First-principles data

compound; space group; case; functional; VBM depth below vacuum [eV]
Hg2BeTe3 (mercury beryllium telluride); Cmc21; (100) surface plane; r2SCAN+rVV10; 5.23